Crystal  Case  Functional  Remark  Result
polar orthorhombic (Pca21) Hf0.5Zr0.5O2 with Zn on 3.12% of the cation sites and compensating vacancies on 1.56% of the O sites  (001) film at -2% biaxial strain, one quasi-random Zr16Hf15ZnO63 cell, single domain, axis 1 the long one and 3 along the polarization as counted from fluorite  DFT-PBEsol  not checked against measurements  out-of-plane d33,f of a substrate-clamped film -1.85 pm/V
aqueous conversion of [Ni(SO3)(H2O)5] (octahedral, triplet, ligand bound by 1 O) to [Ni(SO3)(H2O)4] (octahedral, triplet, ligand bound by 2 O)  balanced by liquid water; ligand, in any protonation state: sulfite  ωB97M-V/SMD//B3LYP-D4 with no outer waters  not checked against measurements  standard Gibbs energy change (ΔG°, 25 °C) 1.9 kJ mol⁻¹